HSE06 run on monoclinic Cu2SiS3, (010)-oriented surface, d_slab = 5.5 Å (remark: doubtful: it includes the strain energy of another functional's geometry) finished: surface energy per unit area = 0.44 J m⁻²
WC run on Tl2ZnF4 (I4/mmm), (001)-oriented surface, d_slab = 20.7 Å (remark: doubtful: it includes the strain energy of another functional's geometry) finished: surface energy per unit area = 0.08 J m⁻²
r2SCAN+SOC run on Ta4GaGeC2 (P-6m2), (11-20)-oriented surface, d_slab = 4.7 Å (remark: doubtful: it includes the strain energy of another functional's geometry) finished: surface energy per unit area = 2.45 J m⁻²
HSE06 run on ZrAuCu (P-6m2), (11-20)-oriented surface, d_slab = 11.2 Å (remark: doubtful: it includes the strain energy of another functional's geometry) finished: surface energy per unit area = 1.89 J m⁻²
MACE-MPA-0 (machine-learned potential) run on SnSiO4 (Cmmm), (010)-oriented surface, d_slab = 9.7 Å finished: surface energy per unit area = 1.19 J m⁻²
HSE06 run on BaO6Cl2 (Fdd2), (010)-oriented surface, d_slab = 10.0 Å finished: surface energy per unit area = 0.17 J m⁻²
r2SCAN+SOC run on WPd12 (Im-3), (001)-oriented surface, d_slab = 7.3 Å (remark: doubtful: it includes the strain energy of another functional's geometry) finished: surface energy per unit area = 1.82 J m⁻²
HSE06 run on Y2Pt2In (P4/mbm), (100) surface, 3.8 Å film (remark: doubtful: it includes the strain energy of another functional's geometry) finished: surface energy per unit area = 1.36 J m⁻²
PBEsol run on Co3Ni (P63/mmc), (10-10)-oriented surface, d_slab = 8.5 Å finished: surface energy per unit area = 2.67 J m⁻²
HSE06 run on Mo2Ge3 (C2/m), (100)-oriented surface, d_slab = 11.1 Å (remark: doubtful: it includes the strain energy of another functional's geometry) finished: surface energy per unit area = 1.34 J m⁻²
LDA run on CaBi2O4 (Fdd2), (010)-oriented surface, d_slab = 14.9 Å finished: surface energy per unit area = 0.64 J m⁻²
r2SCAN+rVV10+SOC run on In2Ga3PAs4 (Imm2), (010)-oriented surface, d_slab = 10.2 Å (remark: doubtful: it includes the strain energy of another functional's geometry) finished: surface energy per unit area = 0.81 J m⁻²
PBEsol run on YFePdSi2 (I-4m2), (100)-oriented surface, d_slab = 5.9 Å (remark: doubtful) finished: surface energy per unit area = 2.09 J m⁻²
r2SCAN run on BaIrPtGa2 (P4/nmm), (100)-oriented surface, d_slab = 8.7 Å finished: surface energy per unit area = 1.03 J m⁻²
N12 run on Sr2ZnPBi (P21/m), (010)-oriented surface, d_slab = 6.7 Å finished: surface energy per unit area = 0.67 J m⁻²
PET-OMat-S (machine-learned potential) run on Au2Sn (I4/mmm), (101) surface, 13.6 Å film finished: surface energy per unit area = 0.55 J m⁻²